First-principles data

crystal & symmetry & case & method & density of states within about 0.4 eV of the Fermi energy [states/eV per atom] \\
\hline
Zr4CoNi intermetallic & I422, no. 97 & neutral Zr vacancy defect (VZr), 24 atoms per supercell & r2SCAN+rVV10 & 1.110 \\